We ran r2SCAN meta-GGA on an In atom (bonded to 4 O and 1 H; to 5 O without the defect; 2.12 Å from the defect) at an O vacancy holding one H (charge +1; as H on metal; the missing O was bonded to 2 In and 1 Ga; nearest metals Ga at 1.7 Å, In at 2.2 Å, In at 2.3 Å, Ga at 3.0 Å and Zn at 3.1 Å) in low-density a-InGaZnO4 (ρ = 4.75 g/cm³) (remark: not checked against measurements; a learned potential made the glass; without the cell's charged background, about 0.2 eV higher per unit of positive charge; with the core hole its sign may differ) and found that its initial-state In 1s binding-energy shift (relative to its element's mean in the defect-free film) is 0.18 eV and its initial-state In 1s binding-energy shift (relative to the same atom without the defect) is 0.50 eV.
We ran binary-encounter-Bethe (BEB) theory on G0W0 levels//ωB97X-D3(BJ) on gaseous Co(O)H2 (name: dihydridooxocobalt) (remark: not checked against measurements; a species has a lower, rearranged form) and found that its peak total electron-impact ionization cross section is 6.07 Å² and its electron energy at the peak of the ionization cross section is 107 eV.
When Bi on Ga's site in beta-Ga2O3 in C2/m (on the Ga site with 6 O neighbours at a mean 2.00 Å, net spin 1 μB at charge +1 and 0 μB at charge 0) is calculated with HISS (remark: such values missed their lab check), the relaxation energy (charge +1, from the geometry of charge 0) is 1.07 eV, the Huang Rhys factor (charge +1, from the geometry of charge 0) is 21, the effective phonon energy (charge +1, along the +1/0 configuration coordinate) is 44 meV, the relaxation energy (charge 0, from the geometry of charge +1) is 1.16 eV, the Huang Rhys factor (charge 0, from the geometry of charge +1) is 24 and the effective phonon energy (charge 0, along the +1/0 configuration coordinate) is 43 meV.
We ran rev-vdW-DF2 on Al(hfac)(CH3) adsorbed on Rh(100) (hfac: hexafluoroacetylacetonate) and found that its net Bader charge on the adsorbate is -0.16 e, its work function change on adsorption (one adsorbate per 1.82 nm²) is 0.03 eV and its highest harmonic wavenumber of the adsorbate is 3082 cm-1.
We ran ωB97M-V/C-PCM//B3LYP-D4 on the aqueous cleavage of the In-O bond of InF2(H2O)-OIn(OH)2(H2O) (a cluster model of In2O3) by H2O2 (keeping its O-O bond) (3 further explicit waters, etchant at 1 mol/L, a path on which the metal first binds the new group) (remark: this method missed its lab check; a structure keeps a stray imaginary mode; the metal has fewer neighbors than in many solids, so may react far more easily than its film; the metal may hold too few waters; ωB97M-V's barriers on metals are below measured ones; forms with a further bridge, which can be much lower, were left out) and found that its Gibbs energy barrier at 25 °C (largest rise from the reactants or any minimum reached first) is 38.5 kJ/mol and its log10 of the Eyring rate per bond in s⁻¹ (25 °C, 1 mol/L of etchant) is 6.1.
We ran r2SCAN-D4/SMD//B3LYP-D4 on the aqueous Si(GeH3)(OH)2-GeH3 + HF2⁻ reaction (Si–Ge cleavage, SiGe cluster model) (6 added explicit waters, c(etchant) = 1 mol/L, along the associative path) (remark: this method missed its lab check) and found that its Gibbs energy of the product complex relative to the separated reactants (25 °C) is -81.1 kJ/mol.
We ran rev-vdW-DF2//r2SCAN+rVV10 on the etch step (*Ge)GeBr3 + Br(g) → *Ge• + GeBr4(g) (Br• breaking the last Ge-Ge back bond; once the site has reacted with 2 HBr) on Ge(111) with one H bonded to every outermost Ge atom (1.25 nm² surface cell) (remark: not checked against measurements; without the halogen atom's spin-orbit coupling) and found that its adsorption energy before reaction (negative if bound) is -0.46 eV.
We ran HSE06 hybrid DFT on the Ti_{Al}–Hf_{Al} complex in aluminum nitride (charge -1, spin 3/2, about C1 symmetry, nucleus: Hf with 4 N at 2.02 to 2.15 Å, part of the defect, 2.75 Å from the atom with the most spin) (remark: hardly checked against measurements for such a metal; the ground state is unsure; the orbital term is left out, and may be large; the isotropic part lacks core polarization) and found that its isotropic ¹⁷⁷Hf hyperfine coupling a is 53.8 MHz and its axial ¹⁷⁷Hf hyperfine coupling b (A∥ = a + 2b) is 9.44 MHz.